transition-state theory on optB88-vdW//r²SCAN+rVV10 predicts that the reaction MoOCl4 → MoOCl3* + Cl* at a full inhibitor layer of butanal (bound by butanal → C4H7O* + ½ H2; 4.0 per nm²), less one molecule per cell, on clean W(110) (1.48 nm² cell, gas at 10 Pa) (remark: not checked against measurements; from a constrained structure, not a true saddle; the inhibitors move aside, over an unknown barrier; the product can fall back, so it assumes a further step that takes 1 s; with estimated vibrations) has a log10 of the net rate per site in s⁻¹ at 250 °C, ignoring competing reactions of -0.1, a log10 of the net rate per site in s⁻¹ at 400 °C, ignoring competing reactions of 0.0 and a log10 of the net rate per site in s⁻¹ at 550 °C, ignoring competing reactions of 0.0.
transition-state theory on r²SCAN+rVV10 predicts that the reaction O-H* + Ru(acac)2(CO)2 → O-Ru(acac)(CO)2* + Hacac (Ru(acac)2(CO)2 = bis(acetylacetonato)dicarbonylruthenium) at a full inhibitor layer of acetic acid (bound by AcOH + OH* → C2H3O2* + H2O; 3.4 per nm²), less one molecule per cell, on amorphous SiO2 with 4.1 OH per nm² (1.45 nm² cell, gas at 10 Pa) (remark: not checked against measurements; one patch of a glass that a learned potential made; the slab has a lower form; with estimated vibrations) has a log10 of the net rate per site in s⁻¹ at 150 °C, ignoring competing reactions of -8.6, a log10 of the net rate per site in s⁻¹ at 250 °C, ignoring competing reactions of -7.7 and a log10 of the net rate per site in s⁻¹ at 350 °C, ignoring competing reactions of -7.0.
transition-state theory on optB88-vdW//r²SCAN+rVV10 predicts that the reaction [C2H3O2]* + Mo(cht)(CO)3 → [C2H3O2]Mo(cht)(CO)2* + CO (Mo(cht)(CO)3 = tricarbonyl(cycloheptatriene)molybdenum) at a full inhibitor layer of acetic acid (bound by AcOH + NH2* → C2H3O2* + NH3; 4.3 per nm²) on a-Si3N4 with 4.3 NH2/nm² and 4.3 NH/nm² (1.16 nm² cell, gas at 10 Pa) (remark: not checked against measurements; an unconfirmed saddle; its edge-sharing tetrahedra may be unusually reactive; one patch of a glass that a learned potential made; the slab has a lower form; with estimated vibrations) has a log10 of the net rate per site in s⁻¹ at 150 °C, ignoring competing reactions of -10.8, a log10 of the net rate per site in s⁻¹ at 250 °C, ignoring competing reactions of -8.9 and a log10 of the net rate per site in s⁻¹ at 350 °C, ignoring competing reactions of -7.6.
transition-state theory on r²SCAN+rVV10 predicts that the reaction [C7H5O]* + Hf(NMe2)4 → NMe2* + [C7H5O]Hf(NMe2)3* (Hf(NMe2)4 = tetrakis(dimethylamido)hafnium) at a full inhibitor layer of benzaldehyde (bound by benzaldehyde → C7H5O* + ½ H2; 2.5 per nm²), less one molecule per cell, on bare Ru(0001) (1.57 nm² cell, gas at 10 Pa) (remark: not checked against measurements; from a constrained structure, not a true saddle; the product can fall back, so it assumes a further step that takes 1 s; the true top may be higher; with estimated vibrations) has a log10 of the net rate per site in s⁻¹ at 150 °C, ignoring competing reactions of 4.1, a log10 of the net rate per site in s⁻¹ at 250 °C, ignoring competing reactions of 0.4 and a log10 of the net rate per site in s⁻¹ at 350 °C, ignoring competing reactions of -2.9.
transition-state theory on optB88-vdW//r²SCAN+rVV10 predicts that the reaction C5H7O2* + H* → Hacac at a full inhibitor layer of acetylacetone (enol) (bound by Hacac + OH* → C5H7O2* + H2O; 2.8 per nm²) on wurtzite CoO(0001) with 5.7 bridging OH per nm² (a model of cobalt's native oxide) (1.40 nm² cell) (remark: r2SCAN+rVV10 missed its lab check on layers' densities and losses; this method nearly closes the oxide's gap) has a log10 of the net rate per site in s⁻¹ at 150 °C, ignoring competing reactions of -8.6, a log10 of the net rate per site in s⁻¹ at 250 °C, ignoring competing reactions of -3.4, a log10 of the net rate per site in s⁻¹ at 350 °C, ignoring competing reactions of 0.0 and a log10 of the net rate per site in s⁻¹ at 450 °C, ignoring competing reactions of 2.2.
transition-state theory on optB88-vdW//r²SCAN+rVV10 gives the reaction RuO4 → RuO3* + O* at a full inhibitor layer of butanethiol (bound by BuSH → C4H9S* + ½ H2; 5.6 per nm²), less one molecule per cell, on pristine (100) surface of TiN (1.78 nm² cell, gas at 10 Pa) (remark: not checked against measurements; from a constrained structure, not a true saddle; its electronic state is in doubt; the adsorbed precursor is ionized, so this holds only at about one per cell; the inhibitors move aside, over an unknown barrier; the reference layer relaxed to a lower form; the top may be a constrained point on the way into the layer; with estimated vibrations) a log10 of the net rate per site in s⁻¹ at 150 °C, ignoring competing reactions of 3.5, a log10 of the net rate per site in s⁻¹ at 250 °C, ignoring competing reactions of 2.9 and a log10 of the net rate per site in s⁻¹ at 350 °C, ignoring competing reactions of 2.6.
transition-state theory on rev-vdW-DF2//r²SCAN+rVV10 predicts that the reaction OH* + BuPO3H2 → O2P(OH)Bu* + H2O (BuPO3H2 = butylphosphonic acid) on a-Al2O3 (7.2 OH/nm²) (1.11 nm² cell, gas at 10 Pa) (remark: this method missed its lab check on sticking probabilities; no saddle was found; one patch of a glass that a learned potential made; other bonds change too; the path is probably at a poor site; the slab has a lower form; with estimated vibrations) has a log10 of the net rate per site in s⁻¹ at 150 °C, ignoring competing reactions of -6.5, a log10 of the net rate per site in s⁻¹ at 250 °C, ignoring competing reactions of -2.0, a log10 of the net rate per site in s⁻¹ at 350 °C, ignoring competing reactions of 1.1 and a log10 of the net rate per site in s⁻¹ at 450 °C, ignoring competing reactions of 1.9.
transition-state theory on rev-vdW-DF2//r²SCAN+rVV10 gives the reaction MoOCl4 → MoOCl2* + Cl* + Cl* (in which further bonds part too) on bare (001) face of TiSi2 in the C54 structure (Strukturbericht notation) (1.57 nm² cell, gas at 10 Pa) (remark: this method missed its lab check on sticking probabilities; a lower, reacted state exists; an upper limit; no saddle was found; other bonds change too; the slab has a lower form) a log10 of the net rate per site in s⁻¹ at 150 °C, ignoring competing reactions of 4.2, a log10 of the net rate per site in s⁻¹ at 250 °C, ignoring competing reactions of 4.2, a log10 of the net rate per site in s⁻¹ at 350 °C, ignoring competing reactions of 4.1 and a log10 of the net rate per site in s⁻¹ at 450 °C, ignoring competing reactions of 4.1.
transition-state theory on rev-vdW-DF2//r²SCAN+rVV10 gives the reaction aniline → C6H6N* + H* (by C-H scission) on clean Cu(110) (1.08 nm² cell, gas at 10 Pa) (remark: this method missed its lab check on sticking probabilities; assumes that the H is carried off; with estimated vibrations) a log10 of the net rate per site in s⁻¹ at 150 °C, ignoring competing reactions of -1.1, a log10 of the net rate per site in s⁻¹ at 250 °C, ignoring competing reactions of -0.8, a log10 of the net rate per site in s⁻¹ at 350 °C, ignoring competing reactions of -0.8 and a log10 of the net rate per site in s⁻¹ at 450 °C, ignoring competing reactions of -0.8.
transition-state theory on optB88-vdW//r²SCAN+rVV10 predicts that the reaction [C4H10O3P]* + Mo(PhEt)2 → [C4H10O3P]Mo(PhEt)* + PhEt (Mo(PhEt)2 = bis(ethylbenzene)molybdenum) at a full inhibitor layer of butylphosphonic acid (bound by BuPO3H2 → PC4H10O3* + ½ H2; 5.9 per nm²), less one molecule per cell, on clean Mo(110) (1.54 nm² cell, gas at 10 Pa) (remark: not checked against measurements; from a constrained structure, not a true saddle; its electronic state is in doubt; the final products' energy is unknown; the reference layer relaxed to a lower form; with estimated vibrations) has a log10 of the net rate per site in s⁻¹ at 150 °C, ignoring competing reactions of -53.6, a log10 of the net rate per site in s⁻¹ at 250 °C, ignoring competing reactions of -43.8 and a log10 of the net rate per site in s⁻¹ at 350 °C, ignoring competing reactions of -37.1.
transition-state theory on rev-vdW-DF2//r²SCAN+rVV10 predicts that the reaction BuPO3H2* → BuPO3H2 at a full inhibitor layer of butylphosphonic acid (bound by BuPO3H2 + OH* → PC4H10O3* + H2O; 3.4 per nm²) on a-TiO2 (4.1 OH/nm²) (1.46 nm² cell) (remark: r2SCAN+rVV10 missed its lab check on layers' densities and losses; from a constrained structure, not a true saddle; one patch of a glass that a learned potential made; the loss may only thin the layer; with estimated vibrations) has a log10 of the net rate per site in s⁻¹ at 150 °C, ignoring competing reactions of -8.2, a log10 of the net rate per site in s⁻¹ at 250 °C, ignoring competing reactions of -2.5, a log10 of the net rate per site in s⁻¹ at 350 °C, ignoring competing reactions of 1.2 and a log10 of the net rate per site in s⁻¹ at 450 °C, ignoring competing reactions of 4.0.
transition-state theory on r²SCAN+rVV10 gives the reaction SnCl4 → SnCl3* + Cl* on pristine Si(100) with tilted dimers in a p(2×2) arrangement (1.18 nm² cell, gas at 10 Pa) (remark: this method missed its lab check on sticking probabilities; a lower, reacted state exists; an upper limit; no saddle was found) a log10 of the net rate per site in s⁻¹ at 150 °C, ignoring competing reactions of 4.2, a log10 of the net rate per site in s⁻¹ at 250 °C, ignoring competing reactions of 4.2, a log10 of the net rate per site in s⁻¹ at 350 °C, ignoring competing reactions of 4.1 and a log10 of the net rate per site in s⁻¹ at 450 °C, ignoring competing reactions of 4.1.